Compound  Symmetry  System  Method  Remark  Result
homogeneous gas-phase protolytic reaction between BBr3 and CH3CH2OH producing BBr2OCH2CH3 and HBr  -  -  ωB97X-D3(BJ)  -  activation entropy at 298 K and 1 bar relative to the separated reactants on the singlet surface -163.3 J/(mol K); ZPE correction to the singlet barrier height measured from the isolated reactants -6.2 kJ/mol
4-layer stack of MoSi2N4 in AbBcBbA CaAbAaC AbBcBbA BcCaCcB stacking  -  anion positions in capital letters, lowest atomic plane first  DFT (LDA)  not checked against measurements  mean electrostatic potential at the atomic positions in layer 2 referenced to that in layer 1 (bottom layer counted first) -128.0 mV; mean electrostatic potential at the atomic positions in layer 3 referenced to that in layer 2 (bottom layer counted first) 133.2 mV; mean electrostatic potential at the atomic positions in layer 4 referenced to that in layer 3 (bottom layer counted first) 131.4 mV
amorphous In-Ga-Zn oxide (In:Ga:Zn = 2:3:1)  -  O atom (bonded to 1 Ga and 2 Zn at 1.79 to 1.97 Å), defect-free, quenched sample 4  LAK on r2SCAN geometries  such values missed their lab check; a learned potential made the glass  ¹⁷O quadrupolar coupling constant C_Q 5.07 MHz
a-InGaZnO (In:Ga:Zn = 3:2:1)  -  O atom (bonded to 2 Ga and 1 Zn; to 2 Ga and 2 Zn without the defect; 3.66 Å from the defect) at interstitial H (charge -1; as a hydroxyl; nearest metals Ga at 2.4 Å, In at 2.8 Å, Zn at 2.9 Å, Zn at 3.0 Å and Ga at 3.6 Å)  LAK on r2SCAN geometries  such values missed their lab check; a learned potential made the glass; it may ionize in a larger cell; metals trap two of the electrons, and in HSE06 such forms are almost never as stable as charge +1; includes a lasting rearrangement of the glass; the sign means little, as η is near 1  ¹⁷O quadrupolar coupling constant C_Q -3.45 MHz
monoclinic ZrO2  -  defect pair of N incorporated on the O sublattice and Nb incorporated on the Zr sublattice, charge -1, spin 1/2, on the O site with 4 Zr at a mean 2.21 Å, about C1 symmetry, nucleus: O with 3 Zr at 2.13 to 2.25 Å and 1 Nb at 2.28 Å, 2.28 Å from the atom with the most spin  hybrid DFT (HSE06)  -  a_iso(¹⁷O) -1.22 MHz; anisotropic ¹⁷O hyperfine coupling constant b (A∥ = a + 2b) -2.84 MHz; ¹⁷O quadrupolar coupling constant C_Q 0.54 MHz; asymmetry parameter of the electric-field-gradient (EFG) tensor 0.39; Voronoi atomic spin population ρ 0.023 electrons; site-projected net spin of p character (PAW sphere) 0.005 electrons
ordered In0.5Ga0.5As  -  As primary knock-on atom (PKA), ZB with CuAu ordering, 2 Ga + 2 In nearest neighbours, 144-atom cell, 0 K, PKA direction [0.53 -1 -0.79], 57° off the nearest-neighbour bond, straight-line miss distance 1.5 Å at the In atom 4.7 Å ahead, single run at 11.9 eV  r2SCAN molecular dynamics  -  PKA displacement at t = 62.29 fs 2.82 angstrom; PKA displacement at t = 92.08 fs 3.56 angstrom; PKA displacement at t = 135.87 fs 4.29 angstrom; PKA displacement at t = 203.37 fs 4.90 angstrom; PKA displacement at t = 300.87 fs 5.75 angstrom; PKA displacement at t = 450.87 fs 5.77 angstrom
bond-breaking step HCOOH* → HCOO* + hydrogen adatom on ruthenium (10-15) with a preadsorbed C2H5 density of 5.9 nm⁻²  -  lateral cell area: 1.35 nm²  harmonic transition-state theory on rev-vdW-DF2  this method missed its lab check on clean surfaces' barriers; the layer rearranges into a lower form than its reference; the layer rearranges into a higher form than its reference, and a lower one may exist; the layer has a lower arrangement that the search missed; the search may have missed a lower arrangement of the layer  log10(k_rev/s⁻¹) at 300 °C, per site at unit coverages 2.1
Pt adatom on Rh(111)  -  -  DFT (PBEsol)  -  distance to the closest Rh atom at the energetically most favorable site 2.53 angstrom; adatom height at the lowest-energy site, relative to the outermost atom of the clean surface 2.01 angstrom; Bader charge at the lowest-energy site -0.21 e; size of the adatom's Hirshfeld spin moment at its lowest-energy binding site 0.00 μ_B; energy in the hcp hollow less that in the fcc hollow 0.056 eV
reaction Si3H8* → SiH3SiH2SiH2* + H* on Si-terminated IrSi(011) (axes b < a < c) precovered with 2.5 CH2CHCH2 per nm²  -  lateral cell area: 1.57 nm²  rev-vdW-DF2  this method missed its lab check on clean surfaces' barriers; the layer rearranges into a higher form than its reference, and a lower one may exist; an adsorbate has partly split; an adsorbed state may be short-lived; the saddle has no imaginary mode on a rigid slab; the saddle is mainly another motion than the bond's breaking  activation barrier for the back reaction starting from separately adsorbed products 2.05 eV
V2AlC  No. 194  Fe diffusing by the vacancy mechanism, substitutional on the Al site, paired with V_Al  RPBE on r2SCAN geometries  not checked against measurements; activation energies built on it missed their lab check  migration barrier within the (001) plane 0.87 eV; highest saddle-point energy for solute jumps, relative to the most stable solute–vacancy pair 0.87 eV
glassy Y2O3  -  reaction Y-O + HBr → Y-Br + H-O of one molecule with one Y-O bond, one representative 2.21 Å bond, the attacked yttrium having 6 O neighbours and the leaving O having 4 Y neighbours at 100°, 104° and 123° from the bond, before exposure to the molecule  r2SCAN+rVV10  a learned potential made the glass  attacked-Y Bader charge 2.21 e; leaving O Bader charge -1.45 e
Si(100)-2×1 with the dangling bond of every dimer atom saturated by one H  -  etch step (*Si)2(*SiH)SiH + Br(g) → (*Si)2(*SiH)Si• + HBr(g) (Br• taking H), 1.18 nm² slab model  r2SCAN+rVV10  the saddle may be that of another motion; so low a frequency is only rough  lower limit of the transition-state imaginary vibrational frequency 17 cm^-1
zircon (ZrSiO4)  -  defect pair of La incorporated on the Zr sublattice and the H interstitial, charge -1, spin 1/2, about C1 symmetry, nucleus: La with 8 O at 2.31 to 2.57 Å, part of the defect, 3.74 Å from the atom with the most spin  hybrid DFT (HSE06)  hardly checked against measurements for such a metal; this charge is never the stable one; the isotropic part lacks core polarization  smallest-magnitude principal value of the HFC tensor A(¹³⁹La) 0.00 MHz; middle eigenvalue of the ¹³⁹La hyperfine interaction tensor (ordered by absolute value) -0.85 MHz; largest-magnitude principal value of the HFC tensor A(¹³⁹La) -1.01 MHz
alpha-Al2O3  No. 167  defect pair of Mg incorporated on the Al sublattice and Zr incorporated on the Al sublattice, charge +1, spin 1/2, about C1 symmetry, nucleus: Al with 6 O at 1.81 to 2.01 Å, 1.84 Å from the atom with the most spin  PBEsol on HSE06 geometries  -  quadrupole coupling constant C_Q(²⁷Al) -3.99 MHz; Voronoi atomic spin population ρ -0.004 electrons
gaseous AuC10H17N2, the monomer of Au2(C10H17N2)2 (C10H17N2 has SMILES CC1(C)CC2CC(C)(C)[N-]C2=N1)  -  from the crystal with space group Pbca, 4 formula units per primitive cell  rev-vdW-DF2  -  lowest harmonic frequency 55 cm^-1
β-Si3N4(0001) with 6.0 OH and 6.0 NH per nm²  -  band of the symmetric Hf-Cl stretch of Cl bonded to Hf (one mode per cell) at the reacting site after the step O-H* + HfCl4 → O-HfCl3* + HCl, 1.5 nm² cell  rev-vdW-DF2  the product may have lower forms  average length of the stretching bonds 2.333 angstrom
amorphous InGaZnO4 with a surface OH density of 6.9 nm⁻²  -  reaction O-H* + SnBr4 → O-SnBr3* + HBr (first ligand exchange), lateral cell size 1.16 nm²  HSE06-D3(BJ)//r2SCAN+rVV10  not checked against measurements; one patch of a glass that a learned potential made  reactant adsorption energy (negative if bound) -1.89 eV; E_rxn at the preferred site among those considered (non-interacting reactants to non-interacting products) -0.59 eV
Si–H bond cleavage in Si(SiH3)3-H (Si cluster model) by H2O in aqueous solution  -  +2 explicit H2O, pure H2O, direct, no adduct  ωB97M-V/C-PCM//B3LYP-D4  this method missed its lab check; the change with temperature is unreliable  log₁₀(k_TST/s⁻¹) per bond (pure H₂O, 80 °C) -12.9; log₁₀(k_TST/s⁻¹) per bond (pure H₂O, 160 °C) -9.7
NiAl  No. 221  Ti_Al–O_Ni pair with O off-center, CsCl-type, supercell with 108 lattice sites  RPBE on rescaled r2SCAN geometries  not checked against measurements; may include binding to the vacancy beside O; only an order of magnitude, with no vibrational entropy  log₁₀ K_eq for the pairing reaction X + Y ⇌ XY at 100 °C (dilute limit, concentrations normalized per host atom) 7.5; log₁₀ K_eq for the pairing reaction X + Y ⇌ XY at 400 °C (dilute limit, concentrations normalized per host atom) 4.6
surface step MoCl4* + Si* ⟶ MoCl3* + SiCl* on Mo5Si3(110) terminated by Si  -  -  harmonic transition-state theory on optB88-vdW//rev-vdW-DF2  the same calculation in rev-vdW-DF2 missed its lab check on barriers; a bond is so stretched that an adsorbate may be little more than its pieces; the barrier may be far too high, as the path may not begin at the reactant's lowest pose; the path may not begin at the reactant's pose  log10 k_fwd (s⁻¹ per site, unit coverages) at 200 °C 6.8; log10 k_fwd (s⁻¹ per site, unit coverages) at 300 °C 7.9; log10 k_fwd (s⁻¹ per site, unit coverages) at 400 °C 8.7
an O vacancy with added H and OH near the interface of SiO2 on Si(001) (model 3)  -  1.8 Å into the amorphous SiO2 from interface 1  hybrid DFT (HSE06)  one site in one model; shallow levels aren't counted; a lower structure may be missing; its depth differs with its charge  stable defect charge state q from VBM to CBM of Si 0.00 e
C diffusion in the fcc Cu matrix, away from grain boundaries  -  -  RPBE  the same calculation in r2SCAN missed its lab check  energy difference between substitutional C and the most stable state of C there 0.93 eV; excess energy of C on an interstitial site over the most favorable C configuration there 0.00 eV
P-doped 2H-WSe2 (P63/mmc) with 1% of Se sites substituted (3.2×10²⁰ cm⁻³)  -  ordered uncharged dopants in a bulk layered crystal, r2SCAN+rVV10-optimized lattice of the undoped material, spin-orbit effects ignored  r2SCAN on r2SCAN+rVV10 geometries  not checked against measurements  no. of itinerant holes per dopant atom 1
BaF2 (111)  -  reaction Ba(CH3)* + F* + Al(CH3)3(g) → Ba(CH3)2* + AlF(CH3)2(g) at a top Ba atom (originally bonded to 7 F), A = 1.48 nm² per surface cell  r2SCAN+rVV10  not checked against measurements  reaction energy of ligand uptake 1.02 eV
Pd2Si  No. 189  Au diffusing by the vacancy mechanism, substitutional on the Pd site, paired with V_Pd  optB86b-vdW on r2SCAN geometries  not checked against measurements; activation energies built on it missed their lab check  E_m along [001] 1.05 eV; upper bound on the migration barrier for three-dimensional diffusion 1.24 eV; highest saddle-point energy for solute jumps, relative to the most stable solute–vacancy pair 0.86 eV
near-interface N_O in an a-HfO2/a-In3GaZn2O8 stack  -  0.5 Å into the amorphous In3GaZn2O8 from interface 1, at a site bonded to 1 Ga + 1 Hf + 1 Zn, Fermi level at the VBM of amorphous In3GaZn2O8, against N2 molecules and O2 molecules  hybrid DFT (HSE06)  one site in one model; includes a wider rearrangement of the stack; not converged with the cell's size; not checked against measurements  formation energy for a defect charge of +5 -3.01 eV; formation energy for a defect charge of +3 0.49 eV; formation energy for a defect charge of +2 2.14 eV
amorphous In-Ga-Zn oxide (In:Ga:Zn = 1:3:6)  -  Zn atom (bonded to 5 O; 3.73 Å from the defect) at an O vacancy holding one H (charge -1; as H on metal; the missing O was bonded to 1 In, 1 Ga and 2 Zn; nearest metals Zn at 1.5 Å, Ga at 1.7 Å, Zn at 2.0 Å, In at 2.6 Å and Ga at 3.5 Å)  DFT (r2SCAN)  not checked against measurements; a learned potential made the glass; metals trap two of the electrons, and in HSE06 such forms are almost never as stable as charge +1; without the cell's charged background, about 0.2 eV higher per unit of positive charge; with the core hole its sign may differ  initial-state ΔBE(Zn 1s) vs. the Zn mean in the defect-free film -0.38 eV; ΔE_B(Zn 1s, initial state) with respect to the same site in the defect-free cell -0.30 eV
bare (0001) surface of hexagonal La2O3  -  etch step COF2(g) → COF (on 1 La and 1 O) + F (on 3 La), with the surface's La-O formed (COF2 breaking its C-F bond), 1.20 nm² slab model  r2SCAN+rVV10  -  zero-point energy difference, product minus isolated reactants 0.05 eV
AlN  -  defect pair of Ca incorporated on the Al sublattice and Hf incorporated on the Al sublattice, charge state +1, total spin 1/2, approximate point group C1  hybrid DFT (HSE06)  -  net unpaired spin on all aluminum atoms combined 0.00 electrons; net unpaired spin on all calcium atoms combined 0.05 electrons; net unpaired spin on all hafnium atoms combined 0.00 electrons; net unpaired spin on all nitrogen atoms combined 0.96 electrons
a-InZnO (In:Zn = 1:2)  -  In atom (bonded to 5 O; 3.94 Å from the defect) at an O vacancy holding one H (charge -1; as H on metal; the missing O was bonded to 3 Zn; nearest metals Zn at 1.7 Å, Zn at 1.7 Å, Zn at 2.8 Å, Zn at 3.1 Å and In at 3.1 Å)  DFT (r2SCAN)  such values missed their lab check, which had only other elements; a learned potential made the glass; it may ionize in a larger cell; metals trap two of the electrons, and in HSE06 such forms are almost never as stable as charge +1; includes a lasting rearrangement of the glass  C_Q(¹¹⁵In) 322 MHz; EFG tensor asymmetry 0.74
a-InGaO (In:Ga = 2:1)  -  O atom (bonded to 3 In and 1 Ga at 2.08 to 2.25 Å), defect-free, melt-quenched sample 3  r2SCAN with semicore states  such values missed their lab check; a learned potential made the glass  ¹⁷O quadrupolar coupling constant C_Q 1.54 MHz
the reaction MoCl5* + SiI3* → MoCl4* + SiClI3* on Mo/Si-terminated tetragonal MoSi2(110)  -  -  r2SCAN+rVV10//rev-vdW-DF2  the same calculation in rev-vdW-DF2 missed its lab check  activation energy E_a (reference: reactants adsorbed separately) 1.10 eV